DFT (PBEsol) gives a two-dimensional crystal of WSSe (biaxially strained in plane by +1.5%) (remark: without LO-TO splitting) a top optical phonon of 413 cm⁻¹.
DFT (PBE) predicts that HfSiSe4 [P-4m2, tetragonal] (remark: without LO-TO splitting) has a top optical phonon of 247 cm⁻¹.
DFT (PBE) gives Sc2AlN3 [P-3m1] (remark: without LO-TO splitting) a top optical phonon of 686 cm⁻¹.
MACE-MPA-0+D3(BJ) (machine-learned potential) gives 1T-SnSe2 [P-3m1, trigonal] (+3% shear deformation between [1-100] and [11-20]) (remark: without LO-TO splitting) a top optical phonon of 213 cm⁻¹.
MACE-MPA-0 (machine-learned potential) gives TaNb2CN2 [P-6m2] (remark: without LO-TO splitting) a top optical phonon of 489 cm⁻¹.
PET-OMat-S (machine-learned potential) predicts that La3Al [Pm-3m, cubic] (using the La3In cell parameters) (remark: without LO-TO splitting) has a top optical phonon of 121 cm⁻¹.
DFT (PBEsol) predicts that CsCl-type GdCd (using the CaCd cell parameters) (remark: without LO-TO splitting) has a top optical phonon of 102 cm⁻¹.
DFT (PBE) predicts that NaLi2Bi3S6 [C2/m, monoclinic] (remark: without LO-TO splitting) has a top optical phonon of 252 cm⁻¹.
MACE-MPA-0 (machine-learned potential) predicts that PtGe3Se3Te [P4/mmm, tetragonal] (remark: without LO-TO splitting) has a top optical phonon of 133 cm⁻¹.
PET-OMat-S (machine-learned potential) gives Fe3Al [Fm-3m, cubic] (pressurized to 10 GPa) (remark: without LO-TO splitting) a top optical phonon of 402 cm⁻¹.
MACE-MPA-0 (machine-learned potential) gives Pb2LuNbO6 [Fm-3m] (remark: without LO-TO splitting) a top optical phonon of 810 cm⁻¹.
PET-MAD-S 1.6 (machine-learned potential) predicts that MgScTe2I [I-4m2] (remark: without LO-TO splitting) has a top optical phonon of 276 cm⁻¹.